1. orthorhombic Ni5Sn [Cmmm, no. 65]: rev-vdW-DF2 E_f -0.10 eV atom⁻¹
2. Hf2Ru [I4/mmm]: GGA-PBEsol E_f -0.45 eV atom⁻¹
3. monoclinic Cu2NiSiSe2Te2 [C2, no. 5]: HSE (remark: doubtful: it includes the strain energy of another functional's geometry) E_f -0.21 eV atom⁻¹
4. hexagonal Nb3N [P-6m2, no. 187]: HSE E_f -0.43 eV atom⁻¹
5. V2CN [P-6m2]: HSE E_f -0.78 eV atom⁻¹
6. tetragonal Ga4NAs2Bi [I-42m, no. 121]: r²SCAN E_f -0.23 eV atom⁻¹
7. monoclinic Cs2ThBr2I4 [C2/m, no. 12]: PET-MAD-S 1.6 (machine-learned potential) E_f -1.97 eV atom⁻¹
8. tetragonal NbTaW2Mo4 [P4/mmm, no. 123]: PET-MAD-S 1.6 (machine-learned potential) E_f -0.11 eV atom⁻¹
9. hexagonal Zr2PtPdGe2 [P-6m2, no. 187]: r²SCAN E_f -0.84 eV atom⁻¹
10. cubic BNbO4 [F-43m, no. 216]: HSE E_f -2.65 eV atom⁻¹
11. orthorhombic AgHSe [Aem2, no. 39]: RPA@r²SCAN E_f -0.03 eV atom⁻¹
12. orthorhombic Li4ZnCuAl2 [Cmmm, no. 65]: N12 E_f -0.08 eV atom⁻¹
13. orthorhombic Ru3Ir [Pmm2, no. 25]: MACE-MPA-0 (machine-learned potential) E_f -0.04 eV atom⁻¹
14. orthorhombic Ag2SnSeTe2 [Cmc2_1, no. 36]: HSE E_f -0.24 eV atom⁻¹
15. orthorhombic YAgTe2 [P2_12_12_1, no. 19]: HSE E_f -1.13 eV atom⁻¹
16. monoclinic LiSnBr3 [P2_1/m, no. 11]: r²SCAN E_f -1.27 eV atom⁻¹
17. tetragonal Hf2Ge2SeS [P4mm, no. 99]: PET-OMAD-S (machine-learned potential) E_f -1.09 eV atom⁻¹
18. monoclinic ScPdAu4 [C2/m, no. 12]: r²SCAN E_f -0.51 eV atom⁻¹
19. WHfSe3Te [P3m1]: rVV10 E_f -0.56 eV atom⁻¹
20. cubic CoFe7 [Fm-3m, no. 225]: LDA (remark: doubtful) E_f -0.08 eV atom⁻¹
21. orthorhombic In3AlAs4 [Pmm2, no. 25]: r²SCAN+SOC E_f -0.45 eV atom⁻¹
22. orthorhombic Be2HgSSe2 [Cmc2_1, no. 36]: r²SCAN+D3(BJ) (remark: doubtful: it includes the strain energy of another functional's geometry) E_f -0.74 eV atom⁻¹
23. hexagonal Zn2CoSn [P6_3/mmc, no. 194]: HSE E_f 0.15 eV atom⁻¹
24. tetragonal PbGe2SSeTe [I4mm, no. 107]: PET-MAD-S 1.6 (machine-learned potential) E_f -0.26 eV atom⁻¹
25. monoclinic B8P3As4Sb [Pm, no. 6]: HSE E_f -0.15 eV atom⁻¹
26. cubic InYScAl [F-43m, no. 216]: OFR2 E_f -0.46 eV atom⁻¹
27. rhombohedral Ga2TeS [R3m, no. 160]: r²SCAN+rVV10 E_f -0.53 eV atom⁻¹
28. monoclinic Cs3KAuI2Cl [Pm, no. 6]: rev-vdW-DF2 (remark: doubtful: it includes the strain energy of another functional's geometry) E_f -1.47 eV atom⁻¹
29. Al3GaO4 [P1]: vdW-DF2 E_f -2.62 eV atom⁻¹
30. cubic NiSnGe [F-43m, no. 216]: HSE (remark: doubtful: it includes the strain energy of another functional's geometry) E_f -0.14 eV atom⁻¹
31. Ti3Ir2Ga3 [P-62m]: r²SCAN+rVV10 E_f -0.72 eV atom⁻¹
32. tetragonal LiBrF4 [I-4, no. 82]: LDA (remark: doubtful: it includes the strain energy of another functional's geometry) E_f -1.83 eV atom⁻¹